- Ba3InSe4Br (space group Fmmm): HSE12s calculated maximum bandgap in the neighbourhood of the Fermi energy 3.165 eV, calculated highest occupied to lowest unoccupied eigenvalue gap 3.165 eV